{"compound": "(100)-oriented GaAlNAs surface", "space_group": "Pmn2_1, #31", "system": "t_film = 3.5 Å", "method": "r2SCAN+D4", "surface energy γ [J m⁻²]": 0.76}
{"compound": "(11-20)-oriented Ti2InN surface", "space_group": "R3m, #160", "system": "t_film = 7.6 Å", "method": "DFT-LDA", "remark": "doubtful: it includes the strain energy of another functional's geometry", "surface energy γ [J m⁻²]": 2.18}
{"compound": "(110)-oriented V4CrMn3 surface", "space_group": "P4/mmm, #123", "system": "t_film = 6.0 Å", "method": "DFT (r2SCAN)", "remark": "doubtful", "surface energy γ [J m⁻²]": 2.37}
{"compound": "(010)-oriented TiCo surface", "space_group": "Pnma, #62", "system": "t_film = 6.1 Å", "method": "DFT (r2SCAN)", "surface energy γ [J m⁻²]": 2.54}
{"compound": "CrMoCN", "space_group": "P-3m1", "system": "(11-20) surface, 6.9 Å film", "method": "DFT (r2SCAN)", "remark": "doubtful", "surface energy γ [J m⁻²]": 2.86}
{"compound": "(11-20)-oriented Ag4Al3 surface", "space_group": "R3m, #160", "system": "t_film = 7.3 Å", "method": "EAM (force field)", "surface energy γ [J m⁻²]": 1.10}
{"compound": "(11-20)-oriented ZrNb3N4 surface", "space_group": "P-6m2, #187", "system": "t_film = 4.5 Å", "method": "DFT (PBEsol)", "surface energy γ [J m⁻²]": 2.76}
{"compound": "(100)-oriented RuCu5 surface", "space_group": "C2/m, #12", "system": "t_film = 15.4 Å", "method": "hybrid DFT (HSE06)", "remark": "doubtful: it includes the strain energy of another functional's geometry", "surface energy γ [J m⁻²]": 1.51}